Simulation summary

Crystal, Space group, System, Theory, Remark, Result
cubic RuMnCoSi, "F4̄3m, cubic", -, vdW-DF-cx, -, density of states within about 0.2 eV of the Fermi level 0.543 states/eV per atom; mean Fermi velocity 1.752 10⁵ m/s; spin polarisation near the Fermi level 98.24 %; largest spin moment on one atom 2.877 μB
TaNb4N5, Amm2, "+1.6% biaxial strain in the (001) plane, other dimensions held", DFT-LDA, -, density of states within about 0.2 eV of the Fermi level 0.102 states/eV per atom
tetragonal ZnHgSe₂, "P4/mmm, tetragonal", P = 1.5 GPa, DFT-LDA, -, density of states within about 0.2 eV of the Fermi level 0.295 states/eV per atom; mean Fermi velocity 8.216 10⁵ m/s
Mn3Co3Sn2, Amm2, -1% biaxial strain in the (001) plane, DFT-LDA, -, density of states within about 0.2 eV of the Fermi level 1.375 states/eV per atom; spin polarisation near the Fermi level -25.44 %; largest spin moment on one atom 2.069 μB
orthorhombic ZrAlB₄, "Pmmm, orthorhombic", "(001) biaxial strain, ε = +1%", DFT-LDA, -, "density of states within about 0.2 eV of the Fermi level 0.161 states/eV per atom; energy relative to the unstrained cell 2.912 meV/atom; mean in-plane stress, positive in tension 4.978 GPa"
tetragonal Ti₂GaAl, "P4/mmm, tetragonal", "(001) biaxial strain, ε = +0.75%", DFT (PBEsol), -, "density of states within about 0.2 eV of the Fermi level 0.801 states/eV per atom; energy relative to the unstrained cell 1.014 meV/atom; mean in-plane stress, positive in tension 1.400 GPa"
cubic ReO₃, -, "(110) biaxial strain, ε = +0.5%", WC, doubtful, density of states within about 0.2 eV of the Fermi level 0.219 states/eV per atom
hexagonal CoSe, "P6₃/mmc, hexagonal", -2.4% strain applied along the [0001] axis, DFT (PBEsol), -, "density of states within about 0.2 eV of the Fermi level 0.904 states/eV per atom; energy relative to the unstrained cell 5.010 meV/atom; uniaxial stress, positive in tension -4.957 GPa"